Computed values

crystal & system & method & remark & site-averaged In 3d CLS (28 In sites, site BE minus mean In BE in the defect-free film) [eV] & ΔE_B(In 3d) relative to the In average in the defect-free film (minimum of 28 In sites) [eV] & shift in In 3d core-electron binding energy (ΔCEBE) from the In average of the film without defects, maximum of 28 indium sites [eV] & In 3d ⟨ΔE_b⟩ over the 6 sites with bonds to 3 O (zero at the mean In binding energy of the film without defects) [eV] & In 3d ⟨ΔE_b⟩ over the 16 sites with bonds to 4 O (zero at the mean In binding energy of the film without defects) [eV] & In 3d ⟨ΔE_b⟩ over the 6 sites with bonds to 5 O (zero at the mean In binding energy of the film without defects) [eV] \\
\hline
amorphous InGaZnO4 (cooled at 3 K/ps) & metal with a share of the trapped electrons at interstitial H (charge -1; with two electrons trapped on metals) & HSE06 ΔSCF on r²SCAN geometries & not checked against measurements; a learned potential made the glass; without the cell's charged background, about 0.2 eV higher per unit of positive charge; some sites may ionize in a larger cell; some sites aren't minima in HSE06; most sites include a lasting rearrangement of the glass; most sites are probably less stable than at charge +1 & -0.54 & -1.46 & -0.08 & -0.56 & -0.49 & -0.68 \\